Calculated properties

[a mean-field microkinetic model on optB88-vdW//rev-vdW-DF2 (worse than guessing on published processes)] thermal ALD of Pt on Pt(111) from Pt(CH3)3Cp, then chd, doses: 10 Pa for 2 s then 100 Pa for 10 s, with 5 s purges, chd: 1,3-cyclohexadiene (remark: this model missed its lab check; the precursor already loosens a ligand as it lands; the model has no sink for the precursor's carbon, so any that stays limits growth; self-limited growth, with solid C favoured): net growth per cycle (GPC) of Pt at 100 °C = 0.69 atoms/nm², net growth per cycle (GPC) of Pt at 400 °C = 0.57 atoms/nm²